DFT results

Crystal & Symmetry & Case & Functional & Remark & Result \\
\hline
COH adsorbed on the Al/Sc-terminated Al$_{3}$Sc(111) surface & - & - & RPBE//rev-vdW-DF2 & the same calculation in rev-vdW-DF2 missed its lab check & E$_{f}$ [CH$_{4}$(g)/H$_{2}$O(g)/H$_{2}$(g) reference] 2.81 eV \\
CCCC* on Ru(0001) & - & - & r2SCAN+rVV10//rev-vdW-DF2 & the same calculation in rev-vdW-DF2 missed its lab check & ΔE$_{f}$ [CH$_{4}$(g)/H$_{2}$(g) reference] 6.65 eV \\
gaseous PtH⁻ & - & anion of: platinum monohydride & ωB97M-V//ωB97X-D3(BJ) & - & ground-state multiplicity 1 \\
gas-phase ion-pair formation e⁻ + SiMe2(NHSiMe3) → SiMe2⁻ + NHSiMe3⁺ (rearranged) + e⁻ & - & - & ωB97M-V//ωB97X-D3(BJ) & not checked against measurements & thermochemical threshold at 0 K 8.86 eV \\
gas-phase reaction HfCp2Cl2 + cyclo[OSiH2OSiH2OSiH2] → Hf(OSiH2OSiH2OSiH2Cl)Cp2Cl & - & second reactant: a molecular model of a siloxane ring of three Si; surface modeled: silica & ωB97X-D3(BJ) & - & entropy change from separated reactants to the transition state on the singlet potential energy surface at 298 K and 1 bar -202.5 J/(mol K); change in zero-point energy on going from the free reactants to the singlet transition state 5.6 kJ/mol \\
reaction Cu(acac)2* → Cu(acac)* + acac* on Al-terminated θ-CuAl2(001) precovered with 5.5 C2H5 per nm² & - & 1.83 nm² cell, acac: acetylacetonate & rev-vdW-DF2 & the surface itself rearranges; the layer rearranges into a higher form than its reference, and a lower one may exist; getting through the layer probably has a higher barrier & d$_{TS}$(Cu-O), breaking bond 2.67 angstrom; ν‡ (magnitude of the imaginary frequency, fixed slab) 11 cm⁻¹; net Bader charge of the adsorbate at the transition state -3.27 e; ZPE correction to E$_{a}$,fwd -0.02 eV \\
single In atom on freestanding graphene with a V3 defect & - & - & HSE06+rVV10 on r2SCAN+rVV10 geometries & not checked against measurements; a trap on the path costs more to leave; leaving the opening costs more & energy barrier for passing through the monolayer from the landing site 0.63 eV \\
wet-etch step in which aqueous F⁻ breaks the Zr-N bond of Zr(OH)$_{3}$-NH$_{2}$ (a surface cluster model of surface-oxidized zirconium nitride) & - & 3 additional explicit water molecules, 1 M etchant, pathway in which the metal first binds the incoming group & PBE0-D3(BJ)/SMD//B3LYP-D4 & this method missed its lab check; the metal has fewer neighbors than in many solids, so may react far more easily than its film; the metal may hold too few waters; ωB97M-V's barriers on metals are below measured ones & Gibbs free energy barrier at 25 °C (largest rise from the reactants or any preceding minimum) 35.2 kJ/mol; log10 of the reaction rate per bond in 1/s from the Eyring equation at 25 °C with 1 M etchant 6.6 \\
zinc-blende GaP & F-43m & vacancy on P's site, charge +1, no free-carrier scattering, 1e20 defects/cm³ & HSE06 (partly with r2SCAN force constants) + T-matrix and Boltzmann transport & the same calculation in r2SCAN missed its lab check on dopants that give free carriers; the defect's scattering is probably a little low; a lower structure may have been missed; this charge state may not be the stable one; rough, as an atom is too loosely held to be harmonic & phononic thermal conductivity k$_{ph}$ at 200 K 32.8 W/mK; phononic thermal conductivity k$_{ph}$ at 400 K 20.3 W/mK; phononic thermal conductivity k$_{ph}$ at 600 K 15.3 W/mK \\
NbAs & I4$_{1}$md & suspended (001)-oriented film, 1.18 nm in thickness,, 8-atomic-layer asymmetric slab, ordered F adsorption on the Nb-terminated top side at 8.3 × 10¹⁴ atoms/cm², 300 K, conduction along the low-conductance in-plane <100> axis & r2SCAN & not checked against measurements; for the clean film: magnetic here, unlike the bulk, perhaps spuriously & ballistic conductance ratio G/G$_{clean}$ (same crystallographic direction) 0.867 \\
interstitial O in amorphous In-Ga oxide (In:Ga = 2:1) & - & at a site where it rests at charge 0 as a peroxide ion, with O bonded to Ga at 2.07 Å, In at 2.31 Å, In at 2.55 Å, and O bonded to In at 2.14 Å, In at 2.19 Å, Fermi level at the conduction band minimum, against ½O2 & HISS & a learned potential made the glass; not checked against measurements, and a related check on crystals missed; a single hole may be bound too weakly; one site in one model & E$_{form}$, charge state -1 0.27 eV \\
reaction MoCp(CO)(NO)* → MoCp(NO)* + CO* on Mo(111) & - & - & rev-vdW-DF2 & this method missed its lab check; a reactant or product has no intact minimum; further bonds break past the saddle & energy barrier for the surface reaction from the adsorbed initial state 0.12 eV \\
m-ZrO$_{2}$ & - & O self-interstitial complexed with an O self-interstitial, charge +1, spin 1/2, about C1 symmetry, nucleus: Zr with 8 O at 2.10 to 2.28 Å, 2.22 Å from the atom with the most spin & r2SCAN on HSE06 geometries & - & net spin within the atom's Voronoi cell -0.011 electrons \\
hydrolysis of the Si–H bond of the silicon cluster model SiH(SiH$_{3}$)$_{2}$-H in water & - & model with 4 extra explicit waters, reacting associatively in pure water & PBE0-D3(BJ)/SMD//B3LYP-D4 & this method missed its lab check & relative Gibbs energy of the pre-reactive complex (25 °C, separated reactants as zero) 24.5 kJ/mol; ΔG(separated reactants → intermediate adduct) at 25 °C 111.8 kJ/mol; relative Gibbs free energy of transition state 2 at 25 °C (Si–H bond cleavage plus 2 H transfers, separated reactants = 0) 111.5 kJ/mol; Gibbs free energy of the product complex relative to the separated reactants at 25 °C -20.5 kJ/mol \\
gas-phase reaction GaH2(OiPr) → GaH2(OH) + propene & - & - & r2SCAN-D4//PBE0-D3(BJ) & not checked against measurements & H$_{TS}$ − H$_{reactants}$ at 298 K, single step 235.5 kJ/mol \\
[Sb(NH$_{3}$)(OH)$_{3}$](aq) & - & disphenoidal geometry, multiplicity 1 & B3LYP-D4/C-PCM with no outer waters & - & Sb-NH3 coordination bond length 2.485 angstrom; shortest distance from Sb to a coordinated hydroxide oxygen 2.033 angstrom; longest Sb–O(hydroxide) bond length 2.104 angstrom \\
TiN(001)/m-ZrO$_{2}$(010)/TiN(001) stack & - & mean line of the regular Ti atoms inside the electrode in a stack & LAK ΔSCF on r2SCAN geometries & one small model of the interface; the stack has a lower, rebuilt form & E$_{B}$(Ti 2p3/2) relative to E$_{F}$, calibrated to one measured peak 454.99 eV \\
AlCl3 adsorbed on bare zinc-blende ZnS(110) & - & undissociated, 0.82 molecules/nm² & r2SCAN+rVV10 & - & shortest Cl_ads–Zn_surf bond distance 2.50 angstrom; shortest Al_ads–S_surf bond distance 2.31 angstrom; largest Al-Cl bond length change, adsorbed minus free molecule 0.102 angstrom \\
chlorine substituting for oxygen in amorphous gallium zinc oxide with Ga:Zn = 1:5 & - & oxygen site, original nearest neighbors: Ga 1.84 Å, Zn 1.96 Å, Zn 2.06 Å, Zn 2.15 Å & DD-PBE0 & a learned potential made the glass; not checked against measurements; one site in one model & V_O filling energy per ½Cl$_{2}$ (charge 0 vacant, +1 occupied, ε$_{F}$ at the CBM, negative if energy is released) -1.15 eV; V_O filling energy per ½Cl$_{2}$ (charge +2 vacant, +1 occupied, ε$_{F}$ at the CBM, negative if energy is released) -3.74 eV \\
isolated Cu adatom on Cu(100) & - & - & r2SCAN+rVV10 & this method missed its lab check on metal adatoms & adatom adsorption energy E$_{ads}$ (gas-phase atom as zero, negative if bound) -3.412 eV \\
H-terminated Si(110) (one H per surface Si atom) & - & etch step (*Si)(*SiH)SiF2 + HCl(g) → (*Si)SiClF2 + *SiH2 (HCl breaking the Si-Si chain bond; once the site has reacted with 1 HF), 1.25 nm² slab model & rev-vdW-DF2//r2SCAN+rVV10 & r2SCAN+rVV10 missed its lab check on barriers & energy barrier from the adsorbed reactants to the transition state 1.21 eV; TS energy relative to isolated reactants 1.01 eV; reverse barrier 1.03 eV \\
bixbyite-type Y$_{2}$O$_{3}$(111) with 9.3 HCl per nm² adsorbed on the clean surface & - & removal of one surface atom as YCl3(g), A = 1.94 nm² per surface cell & r2SCAN+rVV10 & not checked against measurements; a rebuilt layer, which a real surface needn't reach; an upper bound & lowest-energy removal cost among the sites examined, any ligands taken off the surface 2.78 eV \\
nitrogen substituting for oxygen in amorphous indium gallium oxide with In:Ga = 1:2 & - & at the oxygen site bound to gallium at 1.94 and 1.97 Å and to indium at 2.19 Å before defect formation & HISS & a learned potential made the glass; not checked against measurements, and a related check on crystals missed; one site in one model & (1+/1-) level's depth below the conduction band minimum 1.39 eV; (1+/1-) level relative to the valence band maximum 2.57 eV \\
monoclinic HfO$_{2}$ & - & N at the O position complexed with a H interstitial defect, O site, CN = 4 (Hf), d$_{avg}$ = 2.20 Å, M = 1 μB (q = -1), 0 μB (q = -2), metastable at q = -1 & r2SCAN + one-dimensional multiphonon theory with HSE06 coupling & one charge is never the lowest (negative U); the pair isn't bound at some charges; depends on where the coupling is taken; such values missed their lab check badly, and real capture can be far faster & direct multiphonon-emission cross section for conduction-band electron capture at 300 K, q = -1 1.7e-17 cm² \\
NbI$_{4}$ & Cmc2$_{1}$ & - & rev-vdW-DF2 & - & cell volume per atom 36.3 A^3/atom \\
amorphous Ga2O3 & - & O atom (bonded to 3 Ga; 3.29 Å from the defect) at interstitial H (charge -1; as a hydroxyl; nearest metals Ga at 2.6 Å, Ga at 2.6 Å, Ga at 2.8 Å, Ga at 2.9 Å and Ga at 3.1 Å) & r2SCAN & such values missed their lab check; a learned potential made the glass; metals trap two of the electrons, and in HSE06 such forms are almost never as stable as charge +1; includes a lasting rearrangement of the glass & oxygen-17 quadrupolar coupling C_Q 6.54 MHz; quadrupolar asymmetry parameter η$_{Q}$ 0.33 \\
hexagonal Laves phase ReBe$_{2}$ & - & - & r2SCAN & not checked against measurements & open Fermi surface sheets as a percentage of total Fermi surface area 96 %; closed electron pockets, proportion of FS area 5 % \\
gas-phase reaction WMe6 + H2O → WMe5(OH) + CH4 & - & - & transition-state theory on CCSD(T)//PBE0-D3(BJ) & not checked against measurements; the barrier from the reactants' complex may be much higher & base-10 logarithm of the per-molecule reaction rate in s⁻¹ at 200 °C and p(co-reactant) = 100 Pa -3.3; base-10 logarithm of the per-molecule reaction rate in s⁻¹ at 300 °C and p(co-reactant) = 100 Pa -2.4; base-10 logarithm of the per-molecule reaction rate in s⁻¹ at 400 °C and p(co-reactant) = 100 Pa -1.8 \\
Cu substitutional at the W site of freestanding single-layer 2H-WS$_{2}$ & - & - & rev-vdW-DF2 & a lower bound, as the guest's own compounds aren't counted; not checked against measurements & neutral dopant formation energy in W-rich conditions with fcc Cu as the dopant reference 5.60 eV; neutral dopant formation energy in S-rich conditions with fcc Cu as the dopant reference 3.11 eV \\
GeSi$_{3}$ & P$\bar{4}$m2 & Cr at the Si position, at the 2g position of the ordered alloy, a site surrounded by 2 Si and 2 Ge atoms at 2.38 Å on average, with chemical potentials set to their elemental values & rev-vdW-DF2 with HSE06 band edges & not checked against measurements & energy of defect formation with the Fermi level at the gap centre 2.27 eV; stable charge state q at midgap E$_{F}$ 0.00 e \\
lithium- and tantalum-codoped wurtzite GaN, with 8.33% and 8.33% of cation sites occupied, respectively & - & zero stress, single Ga$_{40}$Li$_{4}$Ta$_{4}$N$_{48}$ SQS, monodomain state & r2SCAN+rVV10 & this method missed its lab check & piezoelectric strain constant d$_{33}$ 4.3 pm/V; piezoelectric strain constant d$_{31}$ -2.0 pm/V; piezoelectric strain constant d$_{15}$ -2.8 pm/V; effective piezoelectric coefficient d33,f of a clamped film along c 2.99 pm/V \\
a-InGaZnO (In:Ga:Zn = 2:1:1) & - & Zn atom (bonded to 4 O; 3.47 Å from the defect) at an O vacancy holding one H (charge +1; as H on metal; the missing O was bonded to 3 In and 1 Zn; nearest metals In at 1.9 Å, In at 2.2 Å, In at 2.3 Å, Ga at 3.5 Å and Zn at 3.5 Å) & LAK on r2SCAN geometries & such values missed their lab check; a learned potential made the glass; includes a lasting rearrangement of the glass & ⁶⁷Zn quadrupole coupling constant (C_Q) 26.7 MHz \\